Computed values

## gas-phase reaction SbCl2(NH2) → SbCl2 + NH2
ωB97M(2)//PBE0-D3(BJ) results
remark: not checked against measurements
bond dissociation enthalpy (BDE) at 298 K: 289.6 kJ/mol